Calculated properties

## La2PAs (space group P4/mmm)
LDA+SOC results
density of states within about 0.2 eV of the Fermi level: 0.104 states/eV per atom

## Fe₇Mn (space group Fm3̄m)
HSE06 hybrid DFT results
density of states within about 0.2 eV of the Fermi level: 0.490 states/eV per atom
spin polarisation near the Fermi level: -48.71 %
largest spin moment on one atom: 3.970 μB

## Ga3Te4 (space group C2/m)
BEEF-vdW results
density of states within about 0.2 eV of the Fermi level: 0.231 states/eV per atom

## Fe₅Si (space group P3̄m1), +1% biaxial strain in (0001), no Poisson relaxation
WC results
density of states within about 0.2 eV of the Fermi level: 0.747 states/eV per atom
spin polarisation near the Fermi level: -23.05 %
largest spin moment on one atom: 2.388 μB
energy relative to the unstrained cell: 3.445 meV/atom
mean in-plane stress, positive in tension: 5.205 GPa

## Cu₃CS₄ (space group I4̄2m)
HSE06 hybrid DFT results
density of states within about 0.2 eV of the Fermi level: 0.563 states/eV per atom

## ScPd6In2 (space group P-62m)
DFT (PBEsol) results
density of states within about 0.2 eV of the Fermi level: 0.397 states/eV per atom
shear modulus (Hill average): 41.02 GPa
Young's modulus (Hill average): 112.6 GPa
elastic constant C11: 232.4 GPa
elastic constant C12: 139.8 GPa
elastic constant C13: 106.8 GPa

## Bi₂CoLa (space group P4/nmm)
mBEEF results
density of states within about 0.2 eV of the Fermi level: 0.610 states/eV per atom
spin polarisation near the Fermi level: -48.51 %
largest spin moment on one atom: 1.589 μB

## NiAg₈ (space group I4/mmm)
vdW-DF3-opt1 results
density of states within about 0.2 eV of the Fermi level: 0.332 states/eV per atom

## Ge₃Si₄C₃ (space group Cm), at p = 4 GPa
HSE06 hybrid DFT results
remark: doubtful: the k-mesh, or the interpolation on it, may be too coarse
density of states within about 0.2 eV of the Fermi level: 0.074 states/eV per atom

## NiMoV₂ (space group P4/mmm), at p = 6 GPa
DFT-LDA results
density of states within about 0.2 eV of the Fermi level: 1.254 states/eV per atom
mean Fermi velocity: 2.481 10⁵ m/s

## RuC (space group Immm), on the lattice of RuB
r2SCAN meta-GGA results
density of states within about 0.2 eV of the Fermi level: 0.793 states/eV per atom
mean Fermi velocity: 3.556 10⁵ m/s

## Au6Zn (space group R-3), at 5 GPa
DFT (PBEsol) results
density of states within about 0.2 eV of the Fermi level: 0.284 states/eV per atom

## SnPt₄Sr₂GeSi₂ (space group P4̄m2), at p = 16 GPa
TPSS results
density of states within about 0.2 eV of the Fermi level: 0.397 states/eV per atom

## MgSc2Fe (space group P4/mmm)
TM results
density of states within about 0.2 eV of the Fermi level: 0.393 states/eV per atom

## CoHf₃O (space group Cmcm)
r2SCAN meta-GGA results
density of states within about 0.2 eV of the Fermi level: 0.455 states/eV per atom

## Ir₅WV₄ (space group P4/mmm)
rMS-RPBEl results
density of states within about 0.2 eV of the Fermi level: 0.935 states/eV per atom

## FeB-type TiSi (space group Pnma)
HSE12s results
density of states within about 0.2 eV of the Fermi level: 0.214 states/eV per atom

## AlIn₃N₃As (space group P3m1)
DFT (PBEsol) results
density of states within about 0.2 eV of the Fermi level: 0.183 states/eV per atom

## HfTi4C5 (space group R-3m), -1.5% uniaxial strain along [11-20]
DFT (PBEsol) results
density of states within about 0.2 eV of the Fermi level: 0.151 states/eV per atom
energy relative to the unstrained cell: 3.442 meV/atom
uniaxial stress, positive in tension: -6.939 GPa

## Pd₆Zn₂B (space group Fm3̄m), keeping the Mg₂Pd₆B lattice
DFT (PBEsol) results
density of states within about 0.2 eV of the Fermi level: 0.542 states/eV per atom
shear modulus (Hill average): 45.65 GPa
Young's modulus (Hill average): 124.3 GPa
elastic constant C11: 191.5 GPa
elastic constant C12: 128.0 GPa
elastic constant C44: 58.21 GPa

## Al₄Cu₃Ru (space group Cmmm)
DFT-LDA results
density of states within about 0.2 eV of the Fermi level: 0.336 states/eV per atom

## AuNb₂C (space group P6₃/mmc)
DFT (PBEsol) results
density of states within about 0.2 eV of the Fermi level: 0.513 states/eV per atom

## Ag₄Au₃ (space group Immm)
DFT (PBEsol) results
density of states within about 0.2 eV of the Fermi level: 0.264 states/eV per atom

## Y2Ga3 (space group Cmcm)
r2SCAN meta-GGA results
density of states within about 0.2 eV of the Fermi level: 0.483 states/eV per atom
shear modulus (Hill average): 57.17 GPa
Young's modulus (Hill average): 137.5 GPa
Poisson's ratio (Hill average): 0.202
longitudinal speed of sound in a polycrystal: 5.136 km/s
transverse speed of sound in a polycrystal: 3.137 km/s